Calculated properties

Crystal, Space group, System, Method, Remark, Result, experimental value
InScSe3, P2/m, -, DFT (r2SCAN), -, E_f -1.04 eV/atom, -
Eu2H3Cl, P-3m1, +2.4% biaxial strain in the (0001) plane, PET-OMat-S (machine-learned potential), -, ΔE vs. the undeformed cell 5.773 meV/atom; mean in-plane normal stress in the tension-positive convention 2.357 GPa, -
AgK5O2Se, P4/mmm, +2% uniaxial strain along [001], r²SCAN+rVV10, -, volume 28.0 Å^3/atom, -
Bi3La6PSe2, C2/m, -, r²SCAN+SOC, -, electronic DOS in a window of about ±0.4 eV centered on the Fermi energy 0.388 states/eV per atom, -
PdZrSc2, P4/mmm, -, DFT (PBEsol), -, E_f -0.45 eV/atom, -
KAlO2, Pbca, -0.8% biaxial strain in the (001) plane, DFT (r2SCAN), -, lowest zone-centre optic mode frequency (negative when imaginary) 30.60 1/cm; ⟨ε_∞⟩ 2.595; zero-frequency electronic refractive index (directional average) 1.611, unstrained KAlO2 (Pbca): refractive index = 1.603 (at 589 nm)
Ni6CoSi7, P4/mmm, -1% biaxial strain in the (100) plane, hybrid DFT (HSE06), -, volume 10.8 Å^3/atom, -
Cd3Ag3Mg2, P-6m2, -1.6% uniaxial strain along [1-100], DFT (PBEsol), -, electronic DOS in a window of about ±0.2 eV centered on the Fermi energy 0.297 states/eV per atom; ΔE vs. the undeformed cell 1.622 meV/atom; stress along the uniaxial loading direction (positive for tension) -1.588 GPa, -
Al3Ga3P2Sb4, Cm, -, hybrid DFT (HSE06), -, calculated smallest valence-to-conduction band gap at the same k-point 0.723 eV, -
Li2BeSiTe4, P1, -, hybrid DFT (HSE06), -, harmonic mean of the directional hole effective masses 0.594 m0, -
Sn2PbSrK2O7, P3, -, DFT (PBEsol), -, electron effective mass m* 0.82 m0, -
Hf2Zr2Se7Te, Cm, at 3 GPa, rVV10, -, electronic DOS in a window of about ±0.4 eV centered on the Fermi energy 0.189 states/eV per atom, -
Pt5W, P4/mmm, on the lattice of CrPt5, DFT (PBEsol), "doubtful: the average over energy may be far from the value at the Fermi level itself, and can even change the other way", electronic DOS in a window of about ±0.2 eV centered on the Fermi energy 1.114 states/eV per atom, -
Ta3MnB4, Pmm2, -, MACE-MPA-0 (machine-learned potential), without LO-TO splitting, top zone-centre optical mode 622 1/cm, -
ZnNiY2, P21/m, -, OFR2, -, electronic DOS in a window of about ±0.2 eV centered on the Fermi energy 0.874 states/eV per atom, -
ScCsSSe, R3m, -, DFT-LDA, -, E_f -1.90 eV/atom, -
Al3AuNi4, P4/mmm, -, DFT (PBEsol), -, electronic DOS in a window of about ±0.2 eV centered on the Fermi energy 0.553 states/eV per atom, -
BiNS2F6, Cmmm, +1.5% shear strain between [100] and [010], evGW0@r²SCAN, -, calculated smallest valence-to-conduction band gap at the same k-point 5.609 eV, -
Ge3S2Te4, P3m1, "+1% biaxial strain in the (0001) plane, other dimensions held", MVS, -, electronic DOS in a window of about ±0.2 eV centered on the Fermi energy 0.454 states/eV per atom, -
BiLi3Se4, I-42m, -, hybrid DFT (HSE06), -, calculated bandgap 1.41 eV, -
RuAl2, Fddd, +3.6% uniaxial strain along [010], TASK, -, calculated smallest valence-to-conduction band gap at the same k-point 1.433 eV, -
Ni4Pd3Pt, I4/mmm, -, PET-OMat-S (machine-learned potential), -, E_f -0.01 eV/atom, -
cubic FeCsO2, -, -, LDA (VWN), not the ground state, net magnetization 0.93 μB/atom, -
Au2RuFeO8, I-4, -, SevenNet-0 (machine-learned potential), doubtful: it relaxed to a cell whose proportions differ from the given one's by over 8%, volume 11.5 Å^3/atom, -
AgLuSi, P-62m, +3.38% shear strain between [1-100] and [11-20], DFT (PBEsol), -, calculated bandgap 0.00 eV, -
Mn2LuSi2, I4/mmm, -, DFT (PBEsol), -, electronic DOS in a window of about ±0.2 eV centered on the Fermi energy 0.511 states/eV per atom; DOS spin polarization near E_F 0.29 %; largest atomic spin magnetic moment 1.755 μ_B, -
C2H4N2Se2, P21/c, at 0.5 GPa, HSE06+D3, -, volume 13.2 Å^3/atom, -
In2Al6Sb5As3, P3m1, -0.5% biaxial strain in the (0001) plane, DFT (PBEsol), -, calculated bandgap 0.00 eV, -
AuHg2InS4, Pmn21, -, DFT (PBEsol), -, harmonic mean of the directional hole effective masses 1.387 m0, -
Mg2GeS4, Fd-3m, -, HSEsol, -, volume 19.0 Å^3/atom, -
Fe2WNb3, P4/mmm, -, DFT (PBEsol), -, net magnetization 0.27 μB/atom, -
CSe, Pnma, at 1 GPa, DFT-LDA, -, calculated smallest valence-to-conduction band gap at the same k-point 2.343 eV, -